{"compound": "2H-niobium(IV) telluride", "system": "two-dimensional crystal, number of layers: 1", "method": "r2SCAN+rVV10", "density of states within about 0.2 eV of the Fermi energy [states/eV per atom]": 0.970}
{"compound": "(110) Ni4PtFeMn4 surface", "space_group": "P4/m", "system": "film thickness 4.7 Å", "method": "PBEsol+DMFT", "maximum long-time d-shell magnetic moment in the paramagnetic phase [μB]": 3.975, "maximum instantaneous local moment of a d shell [μB]": 4.048}
{"compound": "NiPtFe4", "system": "(110) slab, roughly 8 angstroms thick, using the ordered phase's crystallographic axes, outermost iron atoms replaced by ruthenium", "method": "r2SCAN", "remark": "doubtful", "work function φ [eV]": 5.30}
{"compound": "HfPdCuGa", "space_group": "F-43m", "system": "(110) surface, 4.4 Å film", "method": "r2SCAN+SOC", "work function φ [eV]": 4.21}
{"compound": "BiMgCa", "space_group": "I4/mmm", "method": "PBEsol", "ΔE_f [eV per atom]": -0.64}
{"compound": "SrBa3As", "space_group": "R-3m", "method": "r2SCAN+SOC", "density of states within about 0.4 eV of the Fermi energy [states/eV per atom]": 1.026}
{"compound": "Sn3Ge3Se5Te", "space_group": "P1", "system": "neutral Sn on the Ge site (next to 6 Se), 36-atom host supercell", "method": "HSE06", "theoretical width of the largest electronic gap close to E_F [eV]": 0.420, "theoretical electronic gap between occupied and empty levels [eV]": 0.420}
{"compound": "Ga2SeTe2", "space_group": "Cc", "system": "As substituting for Se, 1 in 6", "method": "TM", "remark": "doubtful: it includes the strain energy of another functional's geometry", "substitutional energy [eV]": 1.51}
{"compound": "MgTl2SiTe3Se", "space_group": "Cm", "method": "r2SCAN", "mean atomic volume [Å^3/atom]": 31.4}
{"compound": "Ga12TiY3", "space_group": "P4/mmm", "method": "HSEsol", "density of states within about 0.4 eV of the Fermi energy [states/eV per atom]": 0.352}
{"compound": "Zn3MgS2Se2", "space_group": "P3m1", "system": "neutral S vacancy (site 2 of 4), 64-site supercell, all Δμ = 0 relative to the elemental phases", "method": "SevenNet-0 (machine-learned potential)", "defect formation energy [eV]": 3.67}
{"compound": "1T-hafnium(IV) selenide", "experimental value": "a = 3.748 Å (CdI2 type), density = 7.46 g/cm³", "method": "r2SCAN+D3(BJ)", "cell parameter a [Å]": 3.744, "unit cell dimension c [Å]": 6.200, "density [g/cm3]": 7.424, "mean nearest-neighbor separation [Å]": 2.662, "average distance d_avg from Hf to the 6 nearest atoms [Å]": 2.662}